[r2SCAN] Nb4ZnC2As in P-6m2 (remark: metallic, and in good metals electrons carry most of the heat): ratio of bulk modulus to shear modulus = 1.58, longitudinal wave speed c_L = 6.59 km/s, shear sound velocity = 3.86 km/s, Debye-averaged speed of sound = 4.28 km/s, θ_Debye = 523 K, minimal lattice thermal conductivity (k_min) = 1.3 W/m-K
[r2SCAN+rVV10] Al2SiTe in I-42d: V/N = 26.2 Å³ per atom